Simulation summary

Cu2 Hg1 S1 Se3 Sn1 (11-1) (space group Cm), S termination above Cu and, on the other side, Hg termination above Se; DFT-r2SCAN; avg. surface energy γ_s 0.49 J/m^2; average of the principal surface stresses (mean of both faces, tension positive) 0.7 N/m
Cu2CdSiTeSe3 (space group Cm), (110) surface, ending in half a plane of Te over Cu and, on the other side, ending in half a plane of Te over Cd; DFT-r2SCAN; avg. surface energy γ_s 0.48 J/m^2; depth of empty surface states below the conduction band minimum 0.23 eV; average of the principal surface stresses (mean of both faces, tension positive) 0.5 N/m
Ge4 Ni4 Sc3 (001) (space group Immm), ScGe2 termination above Sc and, on the other side, Sc termination above 2 Ni; DFT-r2SCAN; avg. surface energy γ_s 1.57 J/m^2; average of the principal surface stresses (mean of both faces, tension positive) 1.5 N/m
Mg3 Rh2 Sc3 (11-20) (space group P-62m), half a layer of Sc termination above Sc and, on the other side, half a layer of Sc termination above Mg; DFT-r2SCAN; avg. surface energy γ_s 1.29 J/m^2; average of the principal surface stresses (mean of both faces, tension positive) 0.4 N/m
Sb16 Se3 (0001) (space group R-3m), Sb termination above Sb, Sb, Sb and Sb and, on the other side, Se termination above Sb; r²SCAN+rVV10; avg. surface energy γ_s 0.24 J/m^2; average of the principal surface stresses (mean of both faces, tension positive) 0.8 N/m
Mn5Si3-type Zr5Si3 (space group P63/mcm), (10-10) surface, ending in ZrSi over Zr and, on the other side, ending in Zr over Zr and Si; DFT-r2SCAN; avg. surface energy γ_s 2.16 J/m^2; average of the principal surface stresses (mean of both faces, tension positive) 1.2 N/m
Se1 Te2 Zn3 (010) (space group Cc), Zn2TeSe termination above Zn2TeSe and, on the other side, Zn termination above 2 Te; r²SCAN+rVV10; avg. surface energy γ_s 0.46 J/m^2; average of the principal surface stresses (mean of both faces, tension positive) 0.4 N/m
Ca3Bi2O7 (space group Cmc21), (201) surface, ending in Bi over Bi and 2 O and, on the other side, ending in Ca over 2 O; DFT-r2SCAN; avg. surface energy γ_s 0.82 J/m^2; average of the principal surface stresses (mean of both faces, tension positive) 1.0 N/m
Pr5 Tl3 (110) (space group I4/mcm), Pr2Tl2 termination above 2 Pr and, on the other side, 2 Pr termination above Tl; DFT-r2SCAN; avg. surface energy γ_s 0.98 J/m^2; average of the principal surface stresses (mean of both faces, tension positive) 0.5 N/m
YRu3B2 (space group P6/mmm), (0001) surface, ending in 3 Ru over YB2 and, on the other side, ending in YB2 over 3 Ru; DFT-r2SCAN; avg. surface energy γ_s 2.68 J/m^2; average of the principal surface stresses (mean of both faces, tension positive) -0.5 N/m
Nb3Bi (space group Pm-3n), (110) surface, ending in Bi over Nb and, on the other side, ending in Nb over Nb and Nb; DFT-r2SCAN; avg. surface energy γ_s 1.85 J/m^2; average of the principal surface stresses (mean of both faces, tension positive) 3.4 N/m
Ba1 Ge2 P2 (101) (space group P4_2mc), 2 Ge termination above Ge and BaP2 and, on the other side, Ba2Ge termination above BaP4; DFT-r2SCAN; avg. surface energy γ_s 0.71 J/m^2; depth of empty surface states below the conduction band minimum 0.46 eV; average of the principal surface stresses (mean of both faces, tension positive) 0.3 N/m
CsCl-type LaIn (111), La termination above In and, on the other side, In termination above La; DFT-r2SCAN; avg. surface energy γ_s 0.95 J/m^2; average of the principal surface stresses (mean of both faces, tension positive) 0.9 N/m
cubic Laves phase YCo2 (111), Co termination above Y and, on the other side, Y termination above 3 Co; DFT-r2SCAN; avg. surface energy γ_s 1.42 J/m^2; average of the principal surface stresses (mean of both faces, tension positive) 3.3 N/m
Ag2 Ba6 N1 (010) (space group P2_1/c), Ba termination above Ag and, on the other side, Ba termination above Ba; DFT-r2SCAN; avg. surface energy γ_s 0.39 J/m^2; average of the principal surface stresses (mean of both faces, tension positive) 0.3 N/m
Cr1 Pt1 Ti2 (001) (space group P4/mmm), Ti termination above Cr and, on the other side, Pt termination above Ti; DFT-r2SCAN; avg. surface energy γ_s 2.25 J/m^2; average of the principal surface stresses (mean of both faces, tension positive) 1.9 N/m
Li3DySb2 (space group P-3m1), (01-11) surface, ending in Li over Li and Sb and, on the other side, ending in Li over Sb; DFT-r2SCAN; avg. surface energy γ_s 0.64 J/m^2; average of the principal surface stresses (mean of both faces, tension positive) 0.6 N/m
MoO3 (molybdenum trioxide) (space group Pc), (10-1) face, half a layer of O termination above 2 O and Mo2O and, on the other side, half a layer of O termination above O; DFT-r2SCAN; avg. surface energy γ_s 0.62 J/m^2; E_SS − E_V (filled surface states) 0.31 eV; average of the principal surface stresses (mean of both faces, tension positive) -0.3 N/m
full-Heusler YPd2Bi (100), 2 Pd termination above YBi and, on the other side, YBi termination above 2 Pd; DFT-r2SCAN; avg. surface energy γ_s 1.04 J/m^2; average of the principal surface stresses (mean of both faces, tension positive) 0.6 N/m
B1 Fe5 Si2 (110) (space group I4/mcm), Fe2Si2 termination above 2 Fe and, on the other side, 2 Fe termination above Si; DFT-r2SCAN; avg. surface energy γ_s 2.39 J/m^2; average of the principal surface stresses (mean of both faces, tension positive) 2.5 N/m
Ag1 In1 S1 Se1 (110) (space group Cc), Ag termination above Se and, on the other side, Se termination above In; r²SCAN+rVV10; avg. surface energy γ_s 0.49 J/m^2; average of the principal surface stresses (mean of both faces, tension positive) 0.2 N/m
ordered W0.75Mo0.25 (011) (space group P2/m), W termination above W and W and, on the other side, Mo termination above W; DFT-r2SCAN; avg. surface energy γ_s 3.65 J/m^2; average of the principal surface stresses (mean of both faces, tension positive) 3.3 N/m
Ce4 S22 Tm11 (100) (space group C2/m), S termination above Tm and S and, on the other side, S termination above Tm; DFT-r2SCAN; avg. surface energy γ_s 0.89 J/m^2; average of the principal surface stresses (mean of both faces, tension positive) -0.2 N/m
BaIrSbO6 (space group P312), (10-11) surface, ending in 2 O over Sb and, on the other side, ending in 2 O over Ir; DFT-r2SCAN; avg. surface energy γ_s 0.80 J/m^2; E_SS − E_V (filled surface states) 0.15 eV; average of the principal surface stresses (mean of both faces, tension positive) 0.5 N/m
Co1 Ga1 Mn1 (101) (space group I4mm), half a layer of Mn termination above Co and, on the other side, half a layer of Mn termination above Ga; DFT-r2SCAN; avg. surface energy γ_s 1.99 J/m^2; average of the principal surface stresses (mean of both faces, tension positive) 2.0 N/m
Cu2 Ga2 S3 Te1 (11-1) (space group C2), CuGaTeS termination above Cu and, on the other side, Ga termination above 2 S; DFT-r2SCAN; avg. surface energy γ_s 0.44 J/m^2; average of the principal surface stresses (mean of both faces, tension positive) 0.4 N/m
S1 Sc6 Se2 (010) (space group P2_1/c), half a layer of Sc termination above S and, on the other side, half a layer of Sc termination above Se; DFT-r2SCAN; avg. surface energy γ_s 1.26 J/m^2; average of the principal surface stresses (mean of both faces, tension positive) 1.3 N/m
Li2 Na1 O12 Ru6 (11-20) (space group P-6), NaLi2 termination above O and, on the other side, O termination above O and O; DFT-r2SCAN; avg. surface energy γ_s 1.53 J/m^2; average of the principal surface stresses (mean of both faces, tension positive) -0.8 N/m
Ga1 Nb5 Sb2 (110) (space group I4/mcm), 2 Ga termination above 2 Nb and, on the other side, 2 Nb termination above Sb; DFT-r2SCAN; avg. surface energy γ_s 1.88 J/m^2; average of the principal surface stresses (mean of both faces, tension positive) 2.1 N/m
Al3 Co2 Fe1 (100) (space group P4/mmm), FeCo2 termination above 3 Al and, on the other side, 3 Al termination above FeCo2; DFT-r2SCAN; avg. surface energy γ_s 2.74 J/m^2; average of the principal surface stresses (mean of both faces, tension positive) 2.1 N/m
Cd3 Se2 Te1 (001) (space group Fdd2), half a layer of Cd termination above TeSe2; r²SCAN+rVV10; avg. surface energy γ_s 0.52 J/m^2; average of the principal surface stresses (mean of both faces, tension positive) 0.1 N/m
orthorhombic Cu2GeSe3 (space group Imm2), (101) surface, ending in 2 Cu over Ge and, on the other side, ending in 3 Se over Ge; DFT-r2SCAN; avg. surface energy γ_s 0.33 J/m^2; average of the principal surface stresses (mean of both faces, tension positive) 0.5 N/m